Simulation summary

crystal	functional	remark	result
NbRu (101) [P4/mmm]/PbBrF (001) [P4/nmm]	r²SCAN+rVV10	this method failed a lab check: work of separation	interface separation energy 0.784 J/m2
Cmc21 ZrGeTe4(010) on P63/mmc SrIn2P2(0001)	r²SCAN+rVV10 with HSE06 band edges	-	valence band offset ΔEv (positive if lower in SrIn2P2) 0.151 eV; conduction band offset ΔEc (positive if lower in SrIn2P2) -0.213 eV
interface between Sn and Ge (100)	r2SCAN meta-GGA	-	areal energy density of the interface 0.455 J/m2
MnIr (110) [P4/mmm] on BiGaO3 (001) [Pcca]	r²SCAN+rVV10 with HSE06 band edges	this method failed a lab check: a barrier's change between two metals on one substrate	electron barrier height 1.04 eV; hole barrier height 1.90 eV
Re (0001) on Nb2O5 (110)	r²SCAN+rVV10 with HSE06 band edges	-	electron barrier height 0.691 eV
SiO2–Fe interface	r²SCAN with HSE06 band edges	a learned potential made the glass; doubtful	hole barrier height 5.07 eV
InP (111)A [F-43m]/Ag2BaS2 (0001) [P-3m1], fit 2	r²SCAN+rVV10	-	interface separation energy 1.18 J/m2; shortest interatomic distance across the interface 2.49 Å; dipole-induced potential shift at the interface 0.150 eV
YGe3 (001) [Cmcm]/NiMnSb (111) [F-43m]	r²SCAN+rVV10	-	interface separation energy 2.86 J/m2; shortest interatomic distance across the interface 2.35 Å; work function difference (YGe3 minus NiMnSb) 0.362 eV